Li₂Ag₃MnF₈ [P1, no. 1]
functional: PBE+U
cell parameter a: 5.971 Å
b lattice parameter: 6.061 Å
unit-cell parameter c: 6.877 Å

Ag₃CuCl₂Br₂ [R3̄m, no. 166], at 1 GPa
functional: DFT (PBE)
cell parameter a: 3.904 Å
unit-cell parameter c: 39.20 Å
ρ: 5.949 g/cm^3
average nearest-neighbor distance ⟨dNN⟩: 2.754 Å

ZnSiO3 [R32], +1% biaxial strain in the (0001) plane
functional: DFT (PBE)
cell parameter a: 5.020 Å
unit-cell parameter c: 12.83 Å
ρ: 5.032 g/cm^3
average nearest-neighbor distance ⟨dNN⟩: 1.861 Å
shortest Si–X distance (X in the first shell): 1.810 Å
maximum distance from Si to its first-shell neighbors: 1.867 Å
experimental value: unstrained ZnSiO3 (amorphous): density = 3.86 g/cm³ (glass)

HfZr2GeO8 [P-4m2], at 8 GPa
functional: DFT (PBEsol)
cell parameter a: 3.477 Å
unit-cell parameter c: 10.30 Å
ρ: 7.489 g/cm^3
average nearest-neighbor distance ⟨dNN⟩: 1.999 Å
shortest Ge–X distance (X in the first shell): 1.952 Å
maximum distance from Ge to its first-shell neighbors: 1.952 Å